Simulation summary

1. LiMnSeTe in Cm, no. 8, +1.5% [100] uniaxial strain: GGA-PBEsol volume 24 Å³/atom
2. Ge₃C₂Si in P6₃/mmc, no. 194: SevenNet-l3i5 (machine-learned potential) elastic constant C44 8.44 GPa
3. palladium dibromide in C2/c, no. 15: PBE+D3(BJ) hole mass (harmonic mean over directions) 1.625 m_e
4. LaCu₂ in P6/mmm, no. 191, pressure: 3 GPa: GGA-PBEsol resistivity times mean free path, ρλ (in the basal plane) 9.255 10⁻¹⁶ Ω m², resistivity times mean free path, ρλ (along c) 15.19 10⁻¹⁶ Ω m²